Calculated properties

Calculations on tetragonal Al2Te5 (aluminum telluride) in I4/m with GGA-PBEsol yield an electron effective mass of 0.50 m_e.

Calculations on orthorhombic intermetallic Y6Rh5Cu in Cmmm with LDA (remark: doubtful: it includes the strain energy of another functional's geometry) yield a formation energy of -0.72 eV/atom.

Calculations on rhombohedral intermetallic BaCu in R-3m with r²SCAN+SOC yield a density of states within about 0.2 eV of the Fermi level of 0.685 states/eV per atom and a mean Fermi velocity of 3.467 10⁵ m/s.

Calculations on a neutral C vacancy defect (VC) in a sheet of Ti2CF2 (45-atom cell) with HSE06 yield a work function of 4.40 eV.

With SOGGA, we obtain for the scheelite-type cesium pertechnetate (001) surface in I4_1/a (13.9 Å film) (remark: doubtful: it includes the strain energy of another functional's geometry) a surface energy of 0.11 J/m2.

Calculations on Ge on the In site (GeIn) in tetragonal intermetallic HfPdIn2 in P4/mmm (1 in 16) with r²SCAN yield a density of states within about 0.4 eV of the Fermi level of 0.374 states/eV per atom.

With GGA-PBEsol, we obtain for a neutral Hf antisite on the Mn site (HfMn) in rhombohedral intermetallic Hf2Mn3Ga in R-3m (24-atom cell, from the pure elements) a formation energy of 1.18 eV.

Calculations on a (001) film of Sr2SbBr (about 10 Å thick ({100} on the underlying cubic axes), with P for the outermost Sb) with GGA-PBEsol yield an electron affinity of 2.42 eV.